{"compound": "Al₅BiP₂Sb₂", "space_group": "R3m", "method": "r2SCAN", "E_f [eV per atom]": -0.30}